HSEsol run on orthorhombic bismuth selenoiodide (BiSeI) (Pnma, #62), (010) slab, 8.4 Å thick finished: VBM depth below vacuum = 6.4 eV [expt.: BiSeI (Pnma): ionisation energy = 6.3 eV (approximate; BiOI contamination observed on sample surface)]
DFT-r2SCAN run on orthorhombic NbMo2 (Fmmm, #69), (100) slab, 8.0 Å thick finished: electronic DOS in a window of about ±0.2 eV centered on the Fermi energy = 0.966 states/eV per atom
DFT-r2SCAN run on rhombohedral Co3In2S2 (R-3m, #166), neutral interstitial H atom, simulation box of 28 atoms (remark: doubtful) finished: electronic DOS in a window of about ±0.4 eV centered on the Fermi energy = 0.520 states/eV per atom
DFT-r2SCAN run on half-Heusler ZrCoSb (F-43m, #216), Sn incorporated on the Sb sublattice, 1 in every 8 substituted (remark: doubtful) finished: cell spin magnetic moment = 0.413 μB, maximum local spin moment = 0.051 μB